Q: What does rev-vdW-DF2//r2SCAN+rVV10 give for the reaction O-H* + Ru(PhEt)(Et-chd) → O-Ru(Et-chd)(PhEt·H)* (Ru(PhEt)(Et-chd) = (1-ethyl-1,4-cyclohexadiene)(ethylbenzene)ruthenium) on amorphous WO$_3$, OH coverage 4.1 nm⁻² (native WOx model) (1.46 nm² of surface per supercell) (remark: r2SCAN+rVV10 missed its lab check on barriers; a lower path may exist; one patch of a glass that a learned potential made)?
A: The TS energy relative to separated reactants is -0.32 eV and the largest local barrier along the path, from an on-path minimum is 1.07 eV.

Q: What does B2GP-PLYP-D3(BJ)//ωB97X-D3(BJ) give for the gas-phase dissociative ionization e⁻ + TaCl4(dmae) → TaCl4 + dmae⁺ (rearranged) + 2 e⁻ (dmae: 2-dimethylaminoethoxo) (remark: not checked against measurements)?
A: The thermochemical onset at 0 K is 10.04 eV.

Q: What does ωB97M-V//ωB97X-D3(BJ) give for the gas-phase dissociation SeH(vinyl)⁺ → SeH⁺ + C2H3 (remark: not checked against measurements)?
A: The dissociation energy at 0 K is 4.30 eV.

Task: estimate the harmonic transition-state theory on rev-vdW-DF2 result for the reaction AlI* + H* → Al* + HI* on Al/Co-terminated CoAl(110) (remark: this method missed its lab check on barriers; no saddle, and the path may rise further).
Answer: log10(k$_f$/s⁻¹) at 200 °C, per site at unit coverages -9.0, log10(k$_f$/s⁻¹) at 300 °C, per site at unit coverages -5.0 and log10(k$_f$/s⁻¹) at 400 °C, per site at unit coverages -2.1

Q: What does ωB97M-V//ωB97X-D3(BJ) give for I atom loss from the rearranged gas-phase CHBrI$_2$⁺ ion to give CHBrI⁺ (remark: not checked against measurements)?
A: The dissociation energy at 0 K is 0.62 eV.

Q: What does r2SCAN+rVV10 give for (001)-oriented polar orthorhombic Hf$_{0.5}$Zr$_{0.5}$O$_2$ (space group Pca2_1) between short-circuited (110)-oriented tungsten electrodes (8 cation planes thick, ordered alloy, bcc W strained to fit the film, abrupt single-domain model, polarization counted from cubic fluorite, with 1/2 O removed and 1/2 F added for each outermost cation at its top interface, polarized toward the top interface, at the interface that the polarization points toward) (remark: not checked against measurements)?
A: The film–electrode spacing, measured from the outermost cations to the first electrode plane is 2.57 angstrom, the buckling Δz of the first electrode plane is 0.31 angstrom, the Bader charge summed over the near half of the electrode, per interface area is -1.42 e/nm², the avg. Bader charge, outermost film F is -0.81 e, the avg. Bader charge, outermost film O is -1.26 e and the Δz$_{max}$ of the film's F beyond its outermost cations is 0.43 angstrom.

Q: What does r2SCAN+rVV10 give for perovskite SrTiO3 with 2 Sc for Ti and 1 O vacancy in 4 formula units (lowest arrangement found, stress-free, space group Cm) (remark: not checked against measurements)?
A: The mean distance between strontium and its coordinating neighbours is 2.685 angstrom, the smallest nearest-neighbor distance around Sr is 2.536 angstrom, the Sr effective coordination number is 8.7, the maximum strontium offset with respect to its site in the ideal structure is 0.33 angstrom, the mean distance between scandium and its coordinating neighbours is 2.052 angstrom and the smallest nearest-neighbor distance around Sc is 1.964 angstrom.

Task: estimate the scalar-relativistic r2SCAN result for the nickel–tellurium neutral-atom pair in isolation (lowest state identified, negative values mean the tellurium end is negative).
Answer: dipole at 2.2 Å internuclear separation -3.07 D

Task: estimate the optB88-vdW//rev-vdW-DF2 result for the Sc/Si-terminated ScSi(010) surface with a layer of adsorbed CN (lattice parameters c < a < b) (slab area 1.16 × 10⁻¹⁴ cm² per cell) (remark: not checked against measurements; the surface itself rearranges; may be far too high, as forms that rebuild the surface were set aside).
Answer: average formation energy ΔE$_{form}$ per adsorbed species at 8.6 adsorbates/nm², with gaseous CH$_4$, NH$_3$ and H$_2$ as references 1.87 eV, average formation energy ΔE$_{form}$ per adsorbed species at 9.5 adsorbates/nm², with gaseous CH$_4$, NH$_3$ and H$_2$ as references 2.00 eV and average formation energy ΔE$_{form}$ per adsorbed species at 10.3 adsorbates/nm², with gaseous CH$_4$, NH$_3$ and H$_2$ as references 2.24 eV

Q: What does binary-encounter-Bethe (BEB) theory on Hartree-Fock orbitals with an ωB97M-V threshold give for gaseous GaF2(OH) (name: difluoro(hydroxo)gallium) (remark: not checked against measurements)?
A: The maximum total electron ionization cross section σ$_{max}$ is 6.04 Å² and the electron energy at the ionization cross section maximum is 116 eV.

Task: estimate the HSE06 on r2SCAN geometries result for a Zn atom (bonded to 4 O; to 5 O without the defect; 1.90 Å from the defect) at an O vacancy (charge 0; the missing O was bonded to 3 In and 1 Zn; nearest metals Zn at 1.9 Å, In at 2.0 Å, In at 2.1 Å, In at 2.3 Å and In at 3.7 Å) in amorphous oxide with a metal composition of In:Ga:Zn = 4:1:1 (remark: such values missed their lab check; a learned potential made the glass; it may ionize in a larger cell; the sign means little, as η is near 1).
Answer: ⁶⁷Zn NMR quadrupolar coupling parameter C_Q 24.8 MHz

Q: What does RPBE//rev-vdW-DF2 give for Cu(hfac)(vtms) adsorbed on Al-terminated θ-CuAl2(001) precovered with 21.9 Cu per nm² (1.83 nm² cell, hfac: hexafluoroacetylacetonate, vtms: vinyltrimethylsilane, SiC5H12) (remark: the same calculation in rev-vdW-DF2 missed its lab check on clean surfaces; the surface itself rearranges; the layer rearranges into a lower form than its reference; it may split as it lands; the layer is metastable; it binds differently on the clean surface)?
A: The adsorption energy relative to that on the clean surface (positive = destabilized) is 1.48 eV.